| compound | case | theory | remark | energy relative to the polar form [meV per 5-atom cell] |
|---|---|---|---|---|
| an α-In2Se3-type monolayer of In2S3 | at -4% biaxial strain, in a form with sixfold metals and the middle anion moved towards a lower metal, on the polar form's lattice | DFT (PBEsol) | not checked against measurements | -141.16 |
| monolayer of In2Se3 based on the α-In2Se3 structure | at +2% biaxial strain, in a form with sixfold metals and the middle anion moved towards a lower metal, on the polar form's lattice | DFT-LDA | not checked against measurements | 34.02 |
| Ga2Se3 analogue of monolayer α-In2Se3 | at -1% biaxial strain, in a form with sixfold metals and the middle anion moved along a lattice vector, on the polar form's lattice | r2SCAN+rVV10 | not checked against measurements | 53.34 |
| Ga2S3 analogue of monolayer α-In2Se3 | at +2% biaxial strain, in a form that is polar, but stacked as AbBaC, on the polar form's lattice | r2SCAN+rVV10 | not checked against measurements | 3.81 |